When the neutral V_Sc defect in Sc2YGaN4 in Pmmm, No. 47 (supercell of 32 atoms) is calculated with GGA-PBEsol (remark: doubtful: the moment doesn't fit the electron count, so bands are partly filled on this k-mesh), the total spin magnetic moment of the cell is 0.887 Bohr magnetons and the largest on-site spin moment is 0.109 Bohr magnetons.

When the Ag_Sr defect in cubic SrF2 in Fm-3m, No. 225 (substitution level 1/8) is calculated with GGA-PBEsol, the total spin magnetic moment of the cell is 1 Bohr magnetons and the largest on-site spin moment is 0.564 Bohr magnetons.

When the neutral V_N defect (site 7 of 8) in GeSi5N8 in Pm, No. 6 (supercell of 28 atoms) is calculated with DFT-LDA (remark: doubtful), the total spin magnetic moment of the cell is 0.458 Bohr magnetons and the largest on-site spin moment is 0.178 Bohr magnetons.

When the Si_I defect (site 4 of 4) in triclinic KIO3 in P1, No. 1 (x_Si = 12.5%) is calculated with GGA-PBEsol (remark: doubtful: the moment doesn't fit the electron count, so bands are partly filled on this k-mesh), the total spin magnetic moment of the cell is 0.746 Bohr magnetons and the largest on-site spin moment is 0.134 Bohr magnetons.

When the N_O defect in LiNbO2 in Cmcm, No. 63 (25% N-doped, under -1% (11-20) epitaxial strain) is calculated with GGA-PBE (remark: doubtful), the total spin magnetic moment of the cell is 0.157 Bohr magnetons and the largest on-site spin moment is 0.090 Bohr magnetons.

We ran vdW-DF-cx on Sb substituting for Sn (next to 4 S and 2 Te) in Sn2S3Te in Ima2 (1 in 8) (remark: doubtful) and found that its total spin magnetic moment of the cell is 0.126 Bohr magnetons and its largest on-site spin moment is 0.045 Bohr magnetons.

When the neutral V_P defect in Pd3P2S8 in P-3m1, No. 164 (supercell of 26 atoms) is calculated with PBE+D3(BJ) (remark: doubtful: the moment doesn't fit the electron count, so bands are partly filled on this k-mesh), the total spin magnetic moment of the cell is 0.875 Bohr magnetons and the largest on-site spin moment is 0.189 Bohr magnetons.

When the N_O defect (2-fold site) in TiO2 in Pnma, No. 62 (x_N = 12.5%) is calculated with r²SCAN, the total spin magnetic moment of the cell is 1 Bohr magnetons and the largest on-site spin moment is 0.297 Bohr magnetons.

We ran GGA-PBE on the neutral V_Cd defect (next to 3 S and 1 Se) in Cd3S2Se in P3m1, No. 156 (supercell of 24 atoms) (remark: doubtful: the moment doesn't fit the electron count, so bands are partly filled on this k-mesh) and found that its total spin magnetic moment of the cell is 0.953 Bohr magnetons and its largest on-site spin moment is 0.190 Bohr magnetons.

When the S_I defect (8-fold site) in Li4PbSe2I2 in P4/mmm, No. 123 (substitution level 1/8) is calculated with PBE+D3 (remark: doubtful: the moment doesn't fit the electron count, so bands are partly filled on this k-mesh), the total spin magnetic moment of the cell is 0.647 Bohr magnetons and the largest on-site spin moment is 0.029 Bohr magnetons.

When the N_O defect (next to 3 Cd and 1 Sn) in inverse spinel Cd2SnO4 in Imma, No. 74 (substitution level 1/16) is calculated with GGA-PBEsol (remark: doubtful: the moment doesn't fit the electron count, so bands are partly filled on this k-mesh), the total spin magnetic moment of the cell is 1.109 Bohr magnetons and the largest on-site spin moment is 0.443 Bohr magnetons.

We ran vdW-DF-cx on the Te_As defect (site 4 of 4) in In2Al3As4Sb in Cm, No. 8 (substitution level 1/12) (remark: doubtful) and found that its total spin magnetic moment of the cell is 0.086 Bohr magnetons and its largest on-site spin moment is 0.013 Bohr magnetons.

When Cl substituting for S (next to 3 Cd and 3 Mg) in Mg2CdZnS4 in R-3m (25% Cl) is calculated with PBE+D3(BJ) (remark: doubtful), the total spin magnetic moment of the cell is 0.250 Bohr magnetons and the largest on-site spin moment is 0.054 Bohr magnetons.

We ran r²SCAN on the Sb_Zr defect (site 2 of 2) in Zr3SiO8 in Cmmm, No. 65 (substitution level 1/6) (remark: doubtful) and found that its total spin magnetic moment of the cell is 0.333 Bohr magnetons and its largest on-site spin moment is 0.088 Bohr magnetons.

When a neutral N vacancy (site 2 of 6) in Ga5AlN6 in Cm (36-atom cell) is calculated with GGA-PBE (remark: doubtful: the moment doesn't fit the electron count, so bands are partly filled on this k-mesh), the total spin magnetic moment of the cell is 0.553 Bohr magnetons and the largest on-site spin moment is 0.069 Bohr magnetons.

We ran SCAN on a neutral P vacancy (site 1 of 2) in CdP2 in Pna21 (24-atom cell) and found that its total spin magnetic moment of the cell is 1 Bohr magnetons and its largest on-site spin moment is 0.227 Bohr magnetons.

When Fe substituting for Ir in Zr2IrAuSn2 in R3m (1 in 4) is calculated with r²SCAN+rVV10, the total spin magnetic moment of the cell is 1 Bohr magnetons and the largest on-site spin moment is 1.681 Bohr magnetons.

We ran r²SCAN on a vanadium-for-Hf substitution in HfTiZr2O8 in I-42m, No. 121 (substitution level 1/5) and found that its total spin magnetic moment of the cell is 1 Bohr magnetons and its largest on-site spin moment is 0.927 Bohr magnetons.

We ran PBE+D3(BJ) on a neutral In vacancy in InN in F-43m (32-atom cell) and found that its total spin magnetic moment of the cell is 3.075 Bohr magnetons and its largest on-site spin moment is 0.431 Bohr magnetons.

When the neutral V_O defect (site 3 of 3) in ZrTi3O8 in C222, No. 21 (supercell of 36 atoms) is calculated with GGA-PBE (remark: doubtful: the moment doesn't fit the electron count, so bands are partly filled on this k-mesh), the total spin magnetic moment of the cell is 1.333 Bohr magnetons and the largest on-site spin moment is 0.121 Bohr magnetons.

We ran PBE+D3(BJ) on the Ti_Al defect (site 3 of 3) in Tl3Al3Se5Te in Cm, No. 8 (substitution level 1/9) and found that its total spin magnetic moment of the cell is 1 Bohr magnetons and its largest on-site spin moment is 0.746 Bohr magnetons.

We ran GGA-PBE on the neutral V_Ga defect in Sc4GaN5 in R-3m, No. 166 (supercell of 40 atoms) (remark: doubtful: the moment doesn't fit the electron count, so bands are partly filled on this k-mesh) and found that its total spin magnetic moment of the cell is 1.27 Bohr magnetons and its largest on-site spin moment is 0.162 Bohr magnetons.

We ran r²SCAN on a neutral N vacancy (site 1 of 2) in Li16Nb2N8O in R-3 (27-atom cell) and found that its total spin magnetic moment of the cell is 1 Bohr magnetons and its largest on-site spin moment is 0.329 Bohr magnetons.

We ran TPSS on the Bi_W defect in 2H-WSe2 (substitution level 1/8) (remark: doubtful) and found that its total spin magnetic moment of the cell is 0.001 Bohr magnetons and its largest on-site spin moment is 0.000 Bohr magnetons.

When the Bi_Ca defect (next to 2 Se and 4 Te) in Ca4Te3Se in Pm-3m, No. 221 (x_Bi = 12.5%) is calculated with GGA-PBEsol (remark: doubtful), the total spin magnetic moment of the cell is 0.352 Bohr magnetons and the largest on-site spin moment is 0.089 Bohr magnetons.

When the Cl_Br defect in VPBr in P63mc, No. 186 (substitution level 1/8) is calculated with DFT-LDA, the total spin magnetic moment of the cell is 1.071 Bohr magnetons and the largest on-site spin moment is 0.130 Bohr magnetons.

We ran GGA-PBEsol on La substituting for Ca in CaPdF6 in R-3 (1 in 4) and found that its total spin magnetic moment of the cell is 0.999 Bohr magnetons and its largest on-site spin moment is 0.205 Bohr magnetons.

We ran r²SCAN+rVV10 on the neutral V_Cs defect in Cs2SiF6 in Fm-3m, No. 225 (supercell of 36 atoms) and found that its total spin magnetic moment of the cell is 1 Bohr magnetons and its largest on-site spin moment is 0.046 Bohr magnetons.

When the Al_Ge defect in Ge3Si3N8 in P-6, No. 174 (substitution level 1/6) is calculated with GGA-PBE (remark: doubtful: the moment doesn't fit the electron count, so bands are partly filled on this k-mesh), the total spin magnetic moment of the cell is 0.852 Bohr magnetons and the largest on-site spin moment is 0.098 Bohr magnetons.

When the neutral V_Si defect (site 2 of 5) in SnSi5C6 in P3m1, No. 156 (supercell of 48 atoms) is calculated with r²SCAN (remark: doubtful: the moment doesn't fit the electron count, so bands are partly filled on this k-mesh), the total spin magnetic moment of the cell is 1.121 Bohr magnetons and the largest on-site spin moment is 0.373 Bohr magnetons.

When the In_Zn defect (site 1 of 4) in MnZn4Se5 in Cm, No. 8 (substitution level 1/12) is calculated with r²SCAN (remark: doubtful: the moment doesn't fit the electron count, so bands are partly filled on this k-mesh), the total spin magnetic moment of the cell is 14.12 Bohr magnetons and the largest on-site spin moment is 4.293 Bohr magnetons.

When the Ru_Mn defect (site 1 of 2) in MgMn4O6 in P-1, No. 2 (substitution level 1/12) is calculated with GGA-PBEsol, the total spin magnetic moment of the cell is 1 Bohr magnetons and the largest on-site spin moment is 3.649 Bohr magnetons.